Simulation summary

- HfNi4Al8 in I4/mmm: r2SCAN meta-GGA zz component of the Hf electric-field-gradient tensor in its principal axis system 1.35 ×10²¹ V/m², electric field gradient asymmetry η at the hafnium nucleus 0.00, abs(CQ) for Hf 110 MHz, highest NQR transition frequency for Hf 23.6 MHz, zz component of the Ni electric-field-gradient tensor in its principal axis system -3.39 ×10²¹ V/m², electric field gradient asymmetry η at the nickel nucleus 0.26